compound, system, functional, remark, ¹⁷O quadrupole coupling constant (C_Q) [MHz]
amorphous InGaZnO4, "O atom (bonded to 2 In and 1 Ga at 1.82 to 2.20 Å), defect-free, quenched sample 2", HSE06 on r²SCAN geometries, such values missed their lab check; a learned potential made the glass, 4.77